monoclinic HfO2 (P21/c), Sn on Hf's site next to interstitial Cu, charge +3, atom: Sn with 7 O at 2.03 to 2.39 Å, part of the defect by PBEsol ΔSCF on r2SCAN geometries (remark: such values missed their lab check, which had only other elements) -> core-level Sn 3d binding-energy shift (relative to Sn on Hf's site at charge 0) 0.67 eV
(101) face of alpha-cristobalite SiO2 carrying 4.9 hydroxyls per square nanometre as single silanols, N atom (in C4H11N2Sb; bonded to 2 C and Sb) of the adsorbed product of the step O-Sb(NMe2)2* + H → O-Sb(NMe2)(NMeCH2)* + H2 (earlier: Sb(NMe2)3 binds at O-H and loses NMe2 as HNMe2), coverage 0.61 per nm² by r2SCAN on r2SCAN+rVV10 geometries (remark: the product may have lower forms; less sure, as electrons probably drifted into a level that the hole pulls down) -> Bader charge of N (with the core hole, counting its charge) -1.25 e, adsorbate's gain of Bader electrons with the core hole (which overstates the charge transfer) 0.13